{"compound": "CH₃C(C)CH₃ adsorbate on Ru(0001)", "method": "optB88-vdW//rev-vdW-DF2", "remark": "the same calculation in rev-vdW-DF2 missed its lab check", "formation energy referenced to gas-phase CH₄ and H₂ [eV]": 2.22}
{"compound": "the gas-phase reaction WCl5(NH2Me) → WCl5 + MeNH2", "method": "r²SCAN-D4//PBE0-D3(BJ)", "remark": "this method missed its lab check; spin-orbit coupling is treated only roughly", "bond dissociation enthalpy, ΔH_298 [kJ mol⁻¹]": 126.1}
{"compound": "PtAl₂ (platinum dialuminide)", "space_group": "Fm3̄m", "system": "fluorine trapped by the platinum vacancy, fluorine with 2 Al in its first coordination shell", "method": "DFT (r2SCAN)", "energy quantum of the softest of the three localised fluorine vibrations with the host held fixed [meV]": 18, "second-lowest of the three local vibrational mode energies of F (host atoms fixed) [meV]": 37, "vibrational quantum hν of F in a rigid host (stiffest of three modes) [meV]": 38}
{"compound": "aqueous reaction H3PO4 + Sn(OH)3(OSi(OH)3) → Si(OH)3(OP(O)(OH)2) + Sn(OH)4", "system": "pure water as a continuum only, non-dissociated solutes at 1 mol/L", "method": "DLPNO-CCSD(T)/CBS//B3LYP-D4 plus ωB97M-V/SMD solvation", "remark": "checked against only a few measurements", "reaction free energy at 25 °C [kJ mol⁻¹]": 0.4}